r2SCAN with hybrid band edges run on a-Al0.7B0.3N/gallium nitride (remark: a learned potential made the glass) finished: hole barrier = -0.141 eV
r2SCAN with hybrid band edges run on a-Si0.8Al0.2O0.76N0.76/4H-SiC (remark: a learned potential made the glass) finished: hole barrier = 1.04 eV
r2SCAN with HSE06 band edges run on a-HfSiO4 with a NiPt overlayer (remark: a learned potential made the glass; doubtful) finished: hole barrier = 3.60 eV
r2SCAN with HSE06 band edges run on a-ZrO2 with a titanium overlayer (remark: a learned potential made the glass; doubtful) finished: hole barrier = 4.17 eV
r2SCAN+rVV10 with HSE06 band edges run on ML lead iodide in contact with magnesium(0001) (remark: this method failed a lab check: a barrier's change between two contacts, against spectra) finished: hole barrier = 2.86 eV
r2SCAN with hybrid band edges run on a-Al2Zn2O5/gallium nitride (remark: a learned potential made the glass) finished: hole barrier = 1.17 eV
r2SCAN with hybrid band edges run on a-Al0.5Si0.5O0.39N0.91/4H-SiC (remark: a learned potential made the glass) finished: hole barrier = 0.710 eV
r2SCAN with HSE06 band edges run on a-SiO2 with a Ga3Ba overlayer (remark: a learned potential made the glass; doubtful) finished: hole barrier = 6.43 eV
r2SCAN with HSE06 band edges run on a-Al2O3 with an Ir3Pt overlayer (remark: a learned potential made the glass; doubtful) finished: hole barrier = 3.17 eV
r2SCAN with HSE06 band edges run on a-HfSiO4 with a tantalum overlayer (remark: a learned potential made the glass; doubtful) finished: hole barrier = 4.68 eV
r2SCAN with HSE06 band edges run on a-HfO2 with a CaY overlayer (remark: a learned potential made the glass; doubtful) finished: hole barrier = 4.59 eV
r2SCAN with HSE06 band edges run on a-ZrO2 with a Ru3Ti overlayer (remark: a learned potential made the glass; doubtful) finished: hole barrier = 3.63 eV
r2SCAN with HSE06 band edges run on Sb on amorphous SiO2 (remark: a learned potential made the glass; doubtful) finished: hole barrier = 5.14 eV
r2SCAN with hybrid band edges run on amorphous Si0.7Ge0.3O2 on GaN (remark: a learned potential made the glass) finished: hole barrier = 2.78 eV
r2SCAN with HSE06 band edges run on a-HfO2 with a LuTi overlayer (remark: a learned potential made the glass; doubtful) finished: hole barrier = 4.57 eV
r2SCAN with HSE06 band edges run on a-Al2O3 with a copper overlayer (remark: a learned potential made the glass; doubtful) finished: hole barrier = 4.25 eV